Calculated properties

r2SCAN+rVV10 run on Si(001)-(2×1):Cl surface, apart from the reacting sites, reaction SiH4(g) → SiH3* + H* (dissociative adsorption) at the two atoms of one dimer (bare Si and bare Si), 2.36 nm² simulation cell (remark: this method missed its lab check on barriers) finished: activation barrier from the adsorbed state = 0.23 eV, TS energy vs. separated reactants = -0.32 eV, reverse activation energy = 2.09 eV
RPBE//r2SCAN+rVV10 run on α-quartz SiO₂(0001) with a silanol number of 9.7 OH/nm² (all geminal), etch step (*O)2SiF2 + CH2F2(g) → (*O)SiF3 + *OCH2F (CH2F2 breaking the Si-O back bond), lateral cell size: 1.44 nm² (remark: r2SCAN+rVV10 missed its lab check on barriers; a lower path may exist) finished: energy barrier from the adsorbed reactants to the transition state = 3.77 eV, E_TS (relative to separated reactants) = 3.76 eV, reverse activation energy = 1.08 eV
ωB97M-V//r2SCAN+rVV10 with a CCSD(T) cluster correction run on otherwise H-covered Si(001)-2×1, reaction SiH3CH3(g) → SiH2CH3* + H* (dissociative adsorption; SiH2CH3 goes to the Ge atom and H to the Si atom) at the two atoms of one dimer (bare Si and bare Ge), 2.36 nm² cell (remark: r2SCAN+rVV10 missed its lab check on barriers) finished: activation barrier from the adsorbed state = 0.41 eV, TS energy vs. separated reactants = -0.10 eV, reverse activation energy = 2.18 eV
r2SCAN+rVV10 run on otherwise H-covered Ge(110), reaction Sb(CH3)3(g) → Sb(CH3)2* + CH3* (dissociative adsorption) at two bonded surface atoms (bare Ge and bare Ge), 1.36 nm² cell (remark: this method missed its lab check on barriers; a higher saddle may lie on the way) finished: activation barrier from the adsorbed state = 1.59 eV, TS energy vs. separated reactants = 0.38 eV, reverse activation energy = 2.56 eV
r2SCAN+rVV10 run on amorphous HfO2, reaction Hf-O + NH3 → Hf-NH2 + H-O of one molecule with one Hf-O bond, at one 2.25 Å bond picked as typical, with the attacked Hf bonded to 6 O, and the leaving O to 3 Hf at angles of 106° and 140° to the bond (remark: barely checked against measurements; a learned potential made the glass; other bonds change too; probably about 0.2 eV too low, to judge by coupled cluster on molecules; the search is unsure in glasses with a metal; includes the molecule's move from another atom, where it may react more easily; the attacked bond doesn't fully break) finished: energy barrier relative to the most stable pre-reaction complex at the bond = 1.78 eV
r2SCAN+rVV10 run on β-phase Si₃N₄ (0001) surface functionalized with fluorine at 6.0 atoms/nm² and NH at 6.0 groups/nm², etch step (*N)2(*NH)SiF + CH3F(g) → (*N)2SiF2 + *NH(CH3) (CH3F breaking the Si-N back bond (to *NH)), lateral cell size: 1.50 nm² (remark: this method missed its lab check on barriers; a lower path may exist) finished: energy barrier from the adsorbed reactants to the transition state = 3.71 eV, E_TS (relative to separated reactants) = 3.30 eV, back-reaction barrier from an intermediate = 2.23 eV, effective barrier (largest energy rise from an earlier to a later state along the pathway) = 3.71 eV
rev-vdW-DF2//r2SCAN+rVV10 run on fluorinated wurtzite ZnO(10-10), with 11.9 F per nm², ligand transfer F* + HI → I* + HF, which hands I to a top Zn atom (originally bonded to 4 F and 1 O), 1.34 nm² cell (remark: r2SCAN+rVV10 missed its lab check on barriers; the surface is metastable, as it has a lower form) finished: intrinsic activation energy (relative to the adsorbed reactant) = 0.10 eV, E_TS relative to the separated reactants = -0.18 eV, reverse barrier from the adsorbed products = 0.69 eV, highest overall barrier between any state and a later state, with the desorption step counted = 0.10 eV
RPBE//r2SCAN+rVV10 run on clean TiN(100), reaction HBpin → C6H12BO2* + H* (by C-H scission, on the surface's metal atoms; HBpin = pinacolborane), 1.16 nm² periodic slab model (remark: r2SCAN+rVV10 missed its lab check on barriers) finished: E_a from the adsorbed state = 2.30 eV, apparent activation energy relative to the separated reactants = 2.48 eV
r2SCAN+rVV10 run on clean molybdenum (110) surface, reaction butanal → C4H7O* + H* (by C-H scission), 1.12 nm² periodic slab model (remark: this method missed its lab check on barriers) finished: E_a from the adsorbed state = 0.28 eV, apparent activation energy relative to the separated reactants = -2.32 eV
r2SCAN+rVV10 run on clean copper (111) surface, reaction BuNH2 → C4H10N* + H* (by C-H scission; BuNH2 = butylamine), 0.88 nm² periodic slab model (remark: this method missed its lab check on barriers) finished: E_a from the adsorbed state = 1.31 eV, apparent activation energy relative to the separated reactants = 0.08 eV
ωB97M-V//r2SCAN+rVV10 run on otherwise bare GaN(10-10), reaction H* + H* → H2(g) (recombinative desorption) at two bonded surface atoms (Ga-H and N-H), 1.32 nm² simulation cell (remark: r2SCAN+rVV10 missed its lab check on barriers) finished: activation barrier = 2.68 eV, reverse barrier from the adsorbed products = 0.84 eV
rev-vdW-DF2//r2SCAN+rVV10 run on H-covered 4H-SiC(000-1), reaction SiH2(g) + H* → SiH3* (insertion in a surface bond) at a surface C atom, 0.98 nm² cell (remark: not checked against measurements) finished: activation barrier from the adsorbed state = 0.50 eV, reverse activation energy = 2.77 eV